We ran optB88-vdW on the (100) surface of orthorhombic Hg4ZnTe5 (#44) (9.0 Å slab) and found that its E_vac − E_CBM is 4.0 eV. We ran GGA-PBEsol on the (10-10) surface of HgS (P63mc) (3.6 Å film) and found that its E_vac − E_CBM is 4.3 eV.